Calculated properties

## ZnGeN2 (zinc germanium nitride) (No. 160), N-site C (next to 1 Ge and 3 Zn), biaxially strained by -0.8% in the ordered crystal's own (0001) plane, 1 out of 14
PBE+D3 results
remark: doubtful: the moment doesn't fit the electron count, so bands are partly filled on this k-mesh
M_tot per cell: 0.693 Bohr magnetons
largest on-site spin moment: 0.199 Bohr magnetons

## ordered SnS1.75Se0.25 (No. 160), S-site P (site 2 of 3), 1 of 14 replaced
DFT (LDA) results
remark: doubtful
M_tot per cell: 0.995 Bohr magnetons
largest on-site spin moment: 0.185 Bohr magnetons